Calculated properties

With DFT-r2SCAN, we obtain for BaLaFeO₄ (space group Pnma) a mean atomic spin moment of iron including its induced spin density of 4.87 Bohr magnetons.
With DFT-r2SCAN, we obtain for V₆CrSi (space group Pm-3) a net spin moment of 0.0 μB per atom.
With DFT-r2SCAN, we obtain for Ca₃Ge₂N₂ (space group P2₁/m) a ⟨V_Bader⟩(Ca) of 13.8 Å³, a ⟨V_Bader⟩(Ge) of 27.8 Å³ and a ⟨V_Bader⟩(N) of 18.0 Å³.
Calculations on Sr3Ga2SnSi (space group Imm2) with DFT-r2SCAN yield a ΔH_f of -0.6 eV atom⁻¹.
Calculations on Ni₃Pd₃Pt (space group R-3) with DFT-r2SCAN yield a computed band-gap energy of 0.0 eV.
With r2SCAN+rVV10, we obtain for BaSbTe₃ (space group P2₁2₁2₁) a C11 of 35.1 GPa, a C12 of 15.7 GPa, a C13 of 23.5 GPa, a C22 of 50.8 GPa, a C23 of 23.1 GPa and a C33 of 52.6 GPa.
With DFT-r2SCAN, we obtain for Na₄LiBiO₅ (space group C2/m) a mean Bader charge on sodium atoms of 0.85 e, a mean Bader charge on lithium atoms of 0.90 e, a mean Bader charge on bismuth atoms of 2.47 e and a mean Bader charge on oxygen atoms of -1.36 e.
With DFT-r2SCAN, we obtain for Mg₂ZrPd₂ (space group Cmmm) a ΔH_f of -0.5 eV atom⁻¹.
Calculations on Ti2SnTaO8 (space group Cmmm) with r2SCAN+U yield a shear modulus of elasticity of 110 GPa, an E of 284 GPa, a Poisson's ratio of 0.29, a ρ of 6.41 g/cm3, a bulk modulus (K) of 226 GPa and a universal anisotropy of 1.2.
Calculations on CoPO4 (space group C2221) with r2SCAN+U yield a mean Bader charge on cobalt atoms of 1.79 e, a mean Bader charge on phosphorus atoms of 3.89 e and a mean Bader charge on oxygen atoms of -1.42 e.
Calculations on Ca3SnBr8 (space group R-3m) with r2SCAN+rVV10 shifted to the HSE06 gap yield a direct-transition absorption onset at α = 1 × 10⁴ cm⁻¹ of 4.17 eV, a computed absorption onset relative to the band gap of 0.32 eV, a direct-transition absorption onset at α = 10 × 10⁴ cm⁻¹ of 4.22 eV, an α_dir(589 nm) of 0.00 per μm and a η_max of an ideal 0.5 μm thick solar cell (direct transitions only) of 0.0 %.
With DFT-r2SCAN, we obtain for Nb₆VZn (space group I4/mmm) a plasma frequency of 4.14 eV, a Fermi velocity v_F (rms) of 3.33 ×10⁵ m/s, a ρ_0 × λ of 10.4 ×10⁻¹⁶ Ω m², a minimum plasma frequency of 2.83 eV, a maximum Drude plasma frequency of 4.66 eV and a resistivity scaling figure of merit ρλ for the best axis of 8.34 ×10⁻¹⁶ Ω m².
With DFT-r2SCAN, we obtain for Zr5Sn3S (space group P63/mcm) a real dielectric function ε_1(633 nm) of 4.4 and an imaginary part of the dielectric function at 633 nm of 19.
With DFT-r2SCAN, we obtain for EuHgSn (space group P6₃mc) an interband contribution to ε_2 at 0.5 eV of 19, an interband contribution to ε_2 at 0.75 eV of 19, an interband contribution to ε_2 at 1 eV of 27, an interband contribution to ε_2 at 1.25 eV of 20, an interband contribution to ε_2 at 1.5 eV of 20 and an interband contribution to ε_2 at 2 eV of 41.
With r2SCAN+rVV10, we obtain for C₃H₆N₁₀O (space group P2₁/c) a ΔH_f of 0.1 eV atom⁻¹.
With DFT-r2SCAN, we obtain for Sr₂RuAgN (space group P4/mmm) a Sr 4d partial density of states at the Fermi level per eV per Sr atom of 0.35, a Ru 4d partial density of states at the Fermi level per eV per Ru atom of 0.63, an Ag 4d partial density of states at the Fermi level per eV per Ag atom of 0.015 and a N 2p partial density of states at the Fermi level per eV per N atom of 0.18.